monoclinic AlFO6P2 (C2/c, monoclinic) | DFT-r2SCAN | EFG tensor eigenvalue V_zz for F 13.2 ×10²¹ V/m² | electric field gradient asymmetry η at the fluorine nucleus 0.05